Simulation summary

| formula | case | theory | remark | result |
|---|---|---|---|---|
| Me-amd transfer from adsorbed Al(N(CH3)2)2(Me-amd) to the Al/Ni-terminated NiAl(110) surface (leaving adsorbed Al(N(CH3)2)2) | Me-amd: N,N'-dimethylacetamidinate | optB88-vdW//rev-vdW-DF2 | the same calculation in rev-vdW-DF2 missed its lab check; the saddle is mainly another motion than the bond's breaking | activation energy from the adsorbed reactant 0.61 eV; transition-state energy relative to the gas-phase reactant -1.83 eV |
| Cu2O(100) with 5.6 bridging OH/nm² (model of native copper oxide) | reaction O-H* + MoCl5 → O-MoCl4* + HCl at a full inhibitor layer of aniline (bound by aniline + OH* → C6H6N* + H2O; 4.2 per nm²), less one molecule per cell,, lateral cell area: 1.43 nm² | r2SCAN+rVV10 | not checked against measurements; an unconfirmed saddle; the adsorbed precursor is ionized, so this holds only at about one per cell | E_a from the adsorbed state 1.14 eV |
| clean Si(001) 2×1 | reaction SiH2Cl2(g) → SiHCl2* + H* (dissociative adsorption) at neighbouring atoms of two dimers in one row (bare Ge and bare Ge), 2.36 nm² slab cell | transition-state theory on r2SCAN+rVV10 | this method missed its lab check on barriers; a state with two lone dangling bonds may have a lower, spin-polarized form | log10 of the reaction rate per free site in s⁻¹ from the gas at 1 Torr and 400 °C 1.0; log10 of the reaction rate per free site in s⁻¹ from the gas at 1 Torr and 600 °C 1.1; log10 of the reaction rate per free site in s⁻¹ from the gas at 1 Torr and 800 °C 1.2; log10 of the reaction rate per free site in s⁻¹ from the gas at 1 Torr and 1000 °C 1.3; log10 of the surface reaction rate constant in s⁻¹, starting from the adsorbed state, at 400 °C 8.8; log10 of the surface reaction rate constant in s⁻¹, starting from the adsorbed state, at 600 °C 9.5 |
| interstitial H in amorphous In-Ga-O with an In/Ga atomic ratio of 1/5 | site mean, E_F set to the CBM, μ = ½E(H2) | HSE06 (relaxed in HSE06) | a learned potential made the glass; not checked against measurements | defect formation energy, q = +1 -0.14 eV; formation energy in charge state -1 (hydride configurations only for charge -1) 0.79 eV |
| gaseous W(iPr)Cl5 | name: pentachloro(isopropyl)tungsten | ωB97X-D3(BJ) | - | maximum Cl-W-Cl angle 167 ° |
| neutral Ni atom interacting with a neutral Ba atom in vacuum | lowest electronic state obtained, classical binary collision, repulsive part of the potential only, energy in the centre-of-mass frame | scalar-relativistic r2SCAN | not checked against measurements | σ_MT(E = 100 eV) 4.16 Å²; σ_MT(E = 300 eV) 2.73 Å²; σ_MT(E = 1000 eV) 1.56 Å²; σ_MT(E = 3000 eV) 0.830 Å² |
| amorphous InGaO_x (In/Ga = 1/2) | O atom (bonded to 3 Ga; 3.90 Å from the defect) at interstitial H (charge +1; as a hydroxyl; nearest metals Ga at 2.5 Å, Ga at 2.5 Å, Ga at 2.7 Å, Ga at 3.3 Å and Ga at 3.5 Å) | r2SCAN | such values missed their lab check; a learned potential made the glass | ¹⁷O C_Q 4.77 MHz; asymmetry parameter of the nuclear quadrupole interaction 0.38 |
| amorphous MoO3 with 4.1 OH/nm² (model of the native oxide on Mo) | reaction OH* + BuPO3H2 → O2P(OH)Bu* + H2O (BuPO3H2 = butylphosphonic acid), surface cell area 1.46 nm², p = 10 Pa | transition-state theory on rev-vdW-DF2//r2SCAN+rVV10 | this method missed its lab check on sticking probabilities; a higher saddle may lie on the way; no saddle was found; one patch of a glass that a learned potential made; the path is probably at a poor site | log10(net TOF / s⁻¹) at 150 °C, without competing reactions -0.8; log10(net TOF / s⁻¹) at 250 °C, without competing reactions 1.8; log10(net TOF / s⁻¹) at 350 °C, without competing reactions 1.7; log10(net TOF / s⁻¹) at 450 °C, without competing reactions 1.4 |
| BO* + * → B* + O* on Ir(211), with * a surface site | - | r2SCAN+rVV10//rev-vdW-DF2 | not checked against measurements | reaction energy with each species adsorbed separately 0.12 eV |
| zinc blende AlN with Ca on 8.33% of the cation sites and Ta on 4.17% of the cation sites | stress-free, one quasi-random Al42Ca4Ta2N48 cell | r2SCAN+rVV10 | - | ECN of N 3.7; average bond length l_av of N 1.906 angstrom |
| monoclinic HfO2(010) between Pt(111) electrodes | model's 42 Hf atoms bonded to seven O in the monoclinic HfO2(010) in a stack | PBEsol on r2SCAN geometries | atoms' shifts narrowly missed their lab check; one small model of the interface; the shift's zero is unsure by a few tenths of an eV; the frozen core made Hf's shifts 21% too large in test molecules | average initial-state Hf 4f core-level shift relative to the mean binding energy 3–5.5 Å from the metal in monoclinic HfO2(010) 0.04 eV; minimum Hf 4f initial-state CLS relative to the average binding energy 3 to 5.5 Å from the metal in m-HfO2(010) -0.21 eV; Hf 4f initial-state CLS, maximum (ref. mean line in m-HfO2(010), 3–5.5 Å from metal) 0.47 eV |
| OSG (SiCOH) with one methyl group per three Si atoms (modeled as Si30C10O55H30) | one H2 molecule, energetically preferred site in one glass model, centered 2.82 Å from the nearest atom of the unperturbed network, closest approach H–H at 2.76 Å | r2SCAN on r2SCAN+rVV10 geometries | not checked against measurements; the glass is a bond-switching model | binding energy of the dissolved species in the host (free gas as zero, negative if bound) -0.04 eV |
| F_S point defect in 1L Janus WSSe (2H), free-standing | - | r2SCAN+rVV10 | not checked against measurements | ΔH_f of the neutral defect from F2 gas and α-S -0.09 eV |
| the gas-phase reaction InCl2(Me-amd) → InCl(Me-amd) + Cl | Me-amd: N,N'-dimethylacetamidinato | ωB97M(2)//PBE0-D3(BJ) | not checked against measurements | BDE_298 395.6 kJ mol⁻¹ |
| reaction NbH3(Cp)* → NbH3* + (Cp)* on Si-terminated NbSi2(10-12) | - | rev-vdW-DF2 | this method puts whole depositions too far uphill; the surface itself rearranges | reaction energy with each species adsorbed separately 1.62 eV |
| gaseous ZrFCl2 | name: dichlorofluorozirconium | PBE0-D3(BJ)//ωB97X-D3(BJ) | not checked against measurements | adiabatic ionization energy 7.87 eV; vertical electron affinity 1.07 eV |
| amorphous HfO2 with 6.7 OH per 100 Å² of surface | SnCl4 adsorbed, surface cell area 1.19 nm², p = 10 Pa | transition-state theory on HSE06-D3(BJ)//r2SCAN+rVV10 | not checked against measurements; one patch of a glass that a learned potential made | log₁₀ of the equilibrium fractional surface coverage of the undissociated molecule at 250 °C, reactions excluded 0.0 |
| F on O's site in amorphous InGaZnO4 (cooled at 270 K/ps) | charge -1, as a fluoride ion, with two electrons trapped near it, with F bonded to Zn at 1.99 Å, Zn at 2.13 Å, Zn at 2.22 Å, In at 2.64 Å | r2SCAN | a learned potential made the glass | highest defect-mode frequency in the harmonic, fixed-host approximation 359 cm⁻¹; atoms-in-molecules (AIM) charge on that fluorine atom -0.80 e |
| gas-phase ion-pair formation e⁻ + AlMe(OH)2 → Al(OH)2⁺ + CH3⁻ + e⁻ | - | PBE0-D3(BJ)//ωB97X-D3(BJ) | not checked against measurements; a structure keeps a stray imaginary mode | 0 K thermochemical limit for the reaction 10.91 eV |
| Ga on Se's site in free-standing monolayer GaSe | - | r2SCAN+rVV10 + SOC | such values missed their lab check | ε(+2/+1) − E_v -0.57 eV; E_c − ε(+2/+1) 3.14 eV; CTL (+2/+1) w.r.t. vacuum -6.63 eV; ε(+1/0) − E_v 0.36 eV; E_c − ε(+1/0) 2.21 eV; CTL (+1/0) w.r.t. vacuum -5.70 eV |
| a-In–Ga–Zn–O with cation ratio In:Ga:Zn = 1:2:1 | O atom (bonded to 1 In and 2 Ga; 2.72 Å from the defect) at an O vacancy holding one H (charge +1; as H on metal; the missing O was bonded to 1 In and 2 Ga; nearest metals Ga at 1.9 Å, In at 2.0 Å, Ga at 2.9 Å, In at 3.1 Å and Zn at 3.3 Å) | r2SCAN | not checked against measurements; a learned potential made the glass; includes a lasting rearrangement of the glass; without the cell's charged background, about 0.2 eV higher per unit of positive charge; with the core hole its sign may differ | initial-state O 1s core-level shift (CLS) from the mean O binding energy in the defect-free film 0.37 eV; ΔE_B(O 1s, initial state) with respect to the same site in the defect-free cell 0.01 eV |
| bare molybdenum(110) | reaction Ru(tmm)(CO)3 → C7H5O3Ru* + H* (by C-H scission; Ru(tmm)(CO)3 = tricarbonyl(trimethylenemethane)ruthenium) at a full inhibitor layer of ethanol (bound by EtOH → C2H5O* + ½ H2; 5.9 per nm²), less one molecule per cell,, surface cell area 1.54 nm², p = 10 Pa | transition-state theory on optB88-vdW//r2SCAN+rVV10 | not checked against measurements; a lower path may exist; from a constrained structure, not a true saddle; the inhibitors move aside, over an unknown barrier; the reference layer relaxed to a lower form; the top may be a constrained point on the way into the layer; with estimated vibrations | activation energy for reaction out of the adsorbed state from the Arrhenius equation at 250 °C 1.05 eV; common logarithm of the forward reaction rate coefficient (per second, from the adsorbed state) at 250 °C 3.8; log10 of the reverse rate constant in s⁻¹ at 250 °C 4.8; decadic logarithm of the reaction probability per incident molecule at 250 °C -11.1 |
| amorphous In-Ga-Zn oxide (In:Ga:Zn = 2:1:3) | In atom (neighbours O at 2.05, 2.10, 2.17, 2.18 and 2.20 Å; nearest metal Zn at 3.00 Å; 3.73 Å from the defect) at interstitial H (charge +1; as a hydroxyl; nearest metals Zn at 2.3 Å, Zn at 2.3 Å, Zn at 2.7 Å, Zn at 2.7 Å and Ga at 2.8 Å) | LAK on r2SCAN geometries | such values missed their lab check, which had only other elements; a learned potential made the glass | quadrupole coupling constant C_Q of ¹¹⁵In 33 MHz; asymmetry parameter of the nuclear quadrupole interaction 0.79 |
| isolated TiO2(001) slab of 6 cation layers cleaved from bulk anatase (I41/amd) | 2×2 slab, coverage of 3 H2O per 57 Å² on each face | LDA on r2SCAN+rVV10 geometries | not checked against measurements; sensitive to the arrangement of H | magnitude of the vacuum-level offset between the two faces 0.00 eV |
| the aqueous cleavage of the Ge-H bond of GeH(GeH3)2-H (a cluster model of germanium) by water (helped by ethylenediamine) | 3 further explicit waters, etchant at 1 mol/L, associative path | r2SCAN-D4/SMD//B3LYP-D4 | this method missed its lab check; rough, as its top isn't a saddle; ωB97M-V's barriers for Ge and SiGe are far above those from measured etch rates | ΔG‡ at 25 °C (maximum rise in G from the reactants or any prior minimum) 145.2 kJ mol⁻¹; log10 of the pseudo-first-order Eyring rate constant per bond in s⁻¹ at 25 °C and 1 mol/L etchant -12.7 |
| transition state of the gas-phase reaction HfCpCl3 + cyclo[OSiH2OSiH2] → Hf(OSiH2OSiH2Cl)CpCl2 | singlet path; second reactant: a molecular model of a siloxane ring of two Si; surface modeled: silica | ωB97X-D3(BJ) | - | length of the breaking Hf–Cl bond 2.65 angstrom; Mayer bond order of the breaking Hf–Cl bond 0.46; length of the breaking Si–O bond 1.96 angstrom; Mayer bond order of the breaking Si–O bond 0.54; forming Hf–O bond length 2.08 angstrom; BO_Mayer(Hf–O) of the forming bond 0.58 |
| dissociation of adsorbed CH3CCH2 into adsorbed CH2CCH2 and H on the Al/Rh-terminated RhAl(110) surface | - | RPBE//rev-vdW-DF2 | - | activation energy from the adsorbed reactant 0.61 eV |
| amorphous InGaO_x (In/Ga = 1/1) | O atom (bonded to 1 In and 2 Ga at 1.86 to 2.10 Å), defect-free, melt-quenched sample 3 | LAK on r2SCAN geometries | such values missed their lab check; a learned potential made the glass | ¹⁷O C_Q 4.35 MHz |
| wurtzite-type CoO(0001) surface with a bridging OH coverage of 5.7 nm⁻² (model of the native oxide of Co) | reaction [C5H7O2]* + MoCl5 → Cl* + [C5H7O2]MoCl4* at a full inhibitor layer of acetylacetone (enol) (bound by Hacac + OH* → C5H7O2* + H2O; 2.8 per nm²), surface cell area 1.40 nm², p = 10 Pa | transition-state theory on optB88-vdW//r2SCAN+rVV10 | not checked against measurements; from a constrained structure, not a true saddle; its electronic state is in doubt; this method nearly closes the oxide's gap; with estimated vibrations | common logarithm of the forward reaction rate coefficient (per second, from the adsorbed state) at 400 °C -6.4 |
| amorphous In-Ga-Zn oxide (In:Ga:Zn = 1:3:6) | In atom (bonded to 4 O; to 5 O without the defect; 2.84 Å from the defect) at an O vacancy holding one H (charge +1; as H on metal; the missing O was bonded to 1 In, 1 Ga and 2 Zn; nearest metals Ga at 1.9 Å, Zn at 2.0 Å, Zn at 2.4 Å, In at 2.8 Å and Zn at 3.6 Å) | r2SCAN | not checked against measurements; a learned potential made the glass; without the cell's charged background, about 0.2 eV higher per unit of positive charge; with the core hole its sign may differ | initial-state In 1s core-level shift (CLS) from the mean In binding energy in the defect-free film 0.49 eV; ΔE_B(In 1s, initial state) with respect to the same site in the defect-free cell 0.21 eV |
| reaction Ti(N(CH3)2)(NH2)(Cp)* → Ti(HN(CH3)2)Cp(NH)* on N/Ti-terminated TiN(100) | - | RPBE//rev-vdW-DF2 | further bonds break past the saddle | activation energy from the adsorbed reactant 1.68 eV |
| NH2/NH-terminated β-Si3N4(0001) (6.0 NH2/nm², 6.0 NH/nm²) | etch step (*N)2(*NH)SiH + HF(g) → (*N)2(*NH)SiF + H2(g) (HF replacing H), periodic slab with a lateral area of 1.50 nm² | r2SCAN+rVV10 | - | zero-point energy correction to the barrier relative to the adsorbed reactant -0.08 eV; vibrational zero-point correction to the saddle-point energy relative to the infinitely separated reactants 0.00 eV; vibrational zero-point correction to ΔE_ads of the unreacted molecule 0.07 eV; zero-point correction ΔE_ZPE to the energy of reaction from isolated reactants to isolated products -0.14 eV |